At the MACE-MPA-0 (machine-learned potential) level, Ni8Al2P (space group Immm) (+2.4% uniaxial strain along [100]) shows a volume of 11.8 Å³ per atom.
According to HSE06 hybrid DFT, MgCu₂GeSe₄ (space group I4̄, no. 82) has a volume of 22.9 Å³ per atom.
At the EAM (force field) level, W₃Mo₂ (space group Fmmm, no. 69) (+1.5% uniaxial strain along [001]) shows a volume of 15.9 Å³ per atom.
At the SevenNet-0 (machine-learned potential) level, Li₂HgGeS₃Se (space group Cm, no. 8) shows a volume of 22.8 Å³ per atom.